Q: What does DFT (PBEsol) give for HgZn3Se2Te2 (R3m)?
A: The formation energy is -0.39 eV/atom.

Task: estimate the r2SCAN meta-GGA result for a sheet of Sn3S4Se2 (+0.75% biaxial strain in its plane).
Answer: ionization potential 6.58 eV

Q: What does Stillinger-Weber (force field) give for ordered Cd₀.₆Hg₀.₄S (Imm2, No. 44)?
A: The lowest optical phonon at the zone centre (negative if imaginary) is 59.32 cm⁻¹.

Task: estimate the r2SCAN meta-GGA result for Ga₆NP₄As (P3m1, No. 156).
Answer: lattice constant a 3.777 Å, lattice constant c 18.59 Å, density 4.563 g/cm³, mean distance to the nearest neighbour 2.267 Å, shortest distance from Ga to its first shell of neighbours 1.961 Å and longest distance from Ga to its first shell of neighbours 2.449 Å